[DFT-HSE06] O dangling bond (backed by one Si) with F in place of the O near the interface of SiO2 on Si0.75Ge0.25(110) strained to Si, 5.8 Å into the amorphous SiO2 from interface 1 (remark: one site in one model; not checked against measurements): passivation reaction energy (negative if exothermic) exchanging atoms with F2 molecules and O2 molecules (Fermi level at mid-gap of Si0.75Ge0.25) = -2.74 eV